HSE06+D3(BJ) gives Hf3 Se5 Te3 Zr1 in #8 a calculated HOMO-LUMO energy gap ΔEHL of 0.089 eV.
r²SCAN+D3(BJ) gives an ultrathin sheet of Ga3 In3 S1 Se5 in #8 (1 layer) (remark: doubtful) an ionization potential of 6.07 eV.
r²SCAN+D4+SOC predicts that Ag1 Ba1 Ga3 in #107 has a mean density of states in a window of roughly ±0.4 eV centred on EF of 0.408 states/eV per atom.
DFT (PBEsol) gives a (1 1 0)-oriented surface of Mo1 Sb1 Ti2 in #123 (9.6 Å film) a work function Φ of 4.39 eV.
rev-vdW-DF2 gives a (0 0 1)-oriented surface of Au4 Nb1 in #139 (10.2 Å film) a mean density of states in a window of roughly ±0.2 eV centred on EF of 0.472 states/eV per atom.
HSE03 predicts that Cu3 Si1 in #221 has a mean density of states in a window of roughly ±0.2 eV centred on EF of 0.226 states/eV per atom and a mean Fermi velocity ⟨vF⟩ of 12.36 10⁵ m/s.
DFT (PBEsol) predicts that a neutral Sn-on-Se antisite (site 1 of 3) in Cd4SnSe5 in C2/m (30-atom cell) has a mean density of states in a window of roughly ±0.4 eV centred on EF of 0.183 states/eV per atom.
DFT (r2SCAN) gives a Rb atom occupying a Ba lattice site (12-fold site) in As1 Ba4 in #166 (1 in 28) a mean density of states in a window of roughly ±0.4 eV centred on EF of 1.022 states/eV per atom.